Simulation summary

elementary step CH2* + * → CH* + H* on Ru(10-11) | RPBE//rev-vdW-DF2 (remark: not checked against measurements) | reaction energy with each species adsorbed separately: -0.84 eV